When the (1 0 0) facet of CaMgSb (space group I4/mmm) (film thickness 4.4 Å) is calculated with HSE06 (remark: doubtful: it includes the strain energy of another functional's geometry), the surface energy is 0.72 J/m2.
We ran PBEsol on the (11-20) facet of RhCo5Ni (space group R3m) (film thickness 6.3 Å) and found that its surface energy is 2.68 J/m2.
When the (1 0 0) facet of Zr3Nb2N5 (space group C2/m) (film thickness 13.8 Å) is calculated with PBEsol, the surface energy is 2.79 J/m2.
We ran r²SCAN+rVV10 on the (001) surface of HfFeGe (space group P4/nmm) (18.7 Å film) and found that its surface energy is 1.36 J/m2.
When the (110) surface of Al2SbBi (space group I-42d) (4.4 Å film) is calculated with PBEsol, the surface energy is 0.47 J/m2.
We ran AM05 on the (0001) surface of Ca3Mg4 (space group P63/m) (8.2 Å film) (remark: doubtful: it includes the strain energy of another functional's geometry) and found that its surface energy is 0.70 J/m2.
When the (10-10) facet of K5LiSb2 (space group R-3m) (film thickness 8.6 Å) is calculated with PBEsol, the surface energy is 0.35 J/m2.
We ran r²SCAN+SOC on the (1 0 0) facet of Pd8SbSe2 (space group C2/m) (film thickness 13.9 Å) (remark: doubtful: it includes the strain energy of another functional's geometry) and found that its surface energy is 0.59 J/m2.
We ran PET-OMAD-S (machine-learned potential) on the (11-20) facet of HfMoN2 (space group P-6m2) (film thickness 4.4 Å) and found that its surface energy is 2.29 J/m2.
We ran HSEsol on the (10-11) facet of Pt2CuIn4 (space group R-3m) (film thickness 11.0 Å) (remark: doubtful: it includes the strain energy of another functional's geometry) and found that its surface energy is 0.87 J/m2.
We ran r²SCAN+rVV10 on the (1 1 0) facet of Fe2CoNi4 (space group I4/mmm) (film thickness 8.7 Å) (remark: doubtful: it includes the strain energy of another functional's geometry) and found that its surface energy is 2.78 J/m2.
We ran PBEsol on the (11-20) surface of RbLiSnCl6 (space group P312) (9.7 Å film) and found that its surface energy is 0.24 J/m2.
When the (1 1 0) facet of ScHfRhCo (space group F-43m) (film thickness 4.5 Å) is calculated with r²SCAN+SOC, the surface energy is 1.82 J/m2.
We ran PET-OMAD-S (machine-learned potential) on the (001) surface of ZrPdSb (space group Pnma) (7.9 Å film) and found that its surface energy is 1.52 J/m2.
When the (1 1 0) facet of Mn3Co5Ni2 (space group P4/mmm) (film thickness 6.9 Å) is calculated with r2SCAN (remark: not the ground state; doubtful: it includes the strain energy of another functional's geometry), the surface energy is 1.30 J/m2.
We ran SevenNet-0 (machine-learned potential) on the (0 0 1) facet of HfSnO4 (space group P2/c) (film thickness 10.5 Å) and found that its surface energy is 1.33 J/m2.
We ran r2SCAN on the (0 1 0) facet of Mo2N3 (space group Cm) (film thickness 17.1 Å) and found that its surface energy is 2.46 J/m2.
When the (1 1 0) facet of PdCuAl2 (space group Fm-3m) (film thickness 6.4 Å) is calculated with EAM (force field), the surface energy is 1.21 J/m2.
When the (0001) facet of Pd2Ga2Al (space group P-3m1) (film thickness 10.3 Å) is calculated with optPBE-vdW (remark: doubtful: it includes the strain energy of another functional's geometry), the surface energy is 1.17 J/m2.
We ran SevenNet-l3i5 (machine-learned potential) on the (100) surface of LaFe2PN (space group Cmcm) (5.6 Å film) and found that its surface energy is 1.30 J/m2.
We ran PET-OMAD-S (machine-learned potential) on the (0 1 0) facet of PbCd3S4 (space group Cm) (film thickness 8.4 Å) and found that its surface energy is 0.33 J/m2.
When the (11-20) facet of PtAg3 (space group R-3m) (film thickness 7.0 Å) is calculated with r²SCAN+SOC (remark: doubtful: it includes the strain energy of another functional's geometry), the surface energy is 1.33 J/m2.
When the (11-20) facet of CuCoS2 (space group R-3m) (film thickness 5.0 Å) is calculated with MACE-MPA-0 (machine-learned potential), the surface energy is 0.64 J/m2.
When the (1 0 0) facet of Ge9C (space group Imm2) (film thickness 5.8 Å) is calculated with HSE06 (remark: doubtful: it includes the strain energy of another functional's geometry), the surface energy is 1.02 J/m2.